First-principles data

| compound | functional | remark | result |
|---|---|---|---|
| single O atom adsorbed on a suspended 2H-MoS₂ monolayer | dielectric-dependent range-separated hybrid r2SCAN | - | equilibrium charge state at midgap 0.00 e; only stable charge state q 0.00 e |
| C substituting for S in an isolated 2H-WS₂ monolayer biaxially stretched by 4% | DFT-HSE06 | - | equilibrium charge state at midgap 0.00 e; stable charge state, max. 0.00 e; most negative stable charge state -1 e |
| substitutional F at one Se site next to a vacant Se site in the same Se plane of freestanding single-layer 2H-WSe₂ | dielectric-dependent range-separated hybrid r2SCAN | - | equilibrium charge state at midgap 0.00 e; stable charge state, max. 1 e; most negative stable charge state -1 e |
| Na adatom defect in free-standing monolayer h-BN | dielectric-dependent range-separated hybrid r2SCAN | a further charge may be stable | equilibrium charge state at midgap 1 e; stable charge state, max. 1 e; most negative stable charge state 0.00 e |
| single Al atom adsorbed on a suspended 2H-MoTe₂ monolayer | rev-vdW-DF2 | - | equilibrium charge state at midgap 1 e |